Calculated properties

1. Ag10Si4O13 in P-1, triclinic: hybrid DFT (HSE06) theoretical band gap 1.63 eV
2. Zn2AlSbSe2 in C222: G0W0 with spin-orbit coupling theoretical band gap 1.72 eV
3. Be2Ge2SbAs3 in C2, monoclinic: G0W0 with spin-orbit coupling theoretical band gap 1.00 eV
4. GeTa2O6 in P1, triclinic: r²SCANh theoretical band gap 3.15 eV
5. Ag2BiCuAl4O12 in Immm, orthorhombic: hybrid DFT (HSE06) theoretical band gap 2.20 eV
6. Ag (elemental silver) in P2/m, monoclinic, no spin: r²SCAN+rVV10 theoretical band gap 0.00 eV; vs observed: Ag (Fm-3m): band gap = 0 eV (a metal, no gap)
7. TlFe7Mo12O48 in P1, triclinic: r²SCAN+U theoretical band gap 2.91 eV
8. V6O7 in R-3, rhombohedral: hybrid DFT (HSE06) theoretical band gap 1.08 eV